Calculated properties

- Pca21-phase HfO2 doped with 6.25% Y and 3.12% Ti (cation-site basis) and containing 1.56% compensating O vacancies (O-site basis), stress-free, Hf29Y2TiO63 SQS supercell, one configuration: hybrid DFT (HSE06) (remark: not checked against measurements) a lattice parameter 5.246 Å, b lattice parameter 5.055 Å, unit-cell edge c 5.085 Å
- MgO [Fm-3m], interstitial Zn, atoms exchanged with reservoirs of the pure elements: hybrid DFT (HSE06) (remark: a lower state may be missing; not checked against measurements) energy of defect formation with the Fermi level at the gap centre 7.18 eV, defect charge state q (E_F at midgap) 2 e, E_form at the VBM (q = +2) 0.64 eV, E_form at the VBM (q = +1) 5.71 eV, E_form at the VBM (q = 0) 11.00 eV